First-principles data

crystal; system; functional; remark; integrated IR absorption intensity per cell, polarised along the surface normal [km/mol]
slab of Si(001) with an otherwise unterminated 2×1 surface; "band of the Ge-Si stretch of SiH bonded to Ge and two Si (mixed with the motion of the slab's own bonds; one mode per cell) at the reacting site after the step SiH2* → SiH* + H* (bridging neighbouring atoms of two dimers in one row (Si and Ge)), 2.4 nm² cell"; rev-vdW-DF2; "not checked against measurements; the product may have lower forms; less sure, as it couples to atoms that were held"; 0.3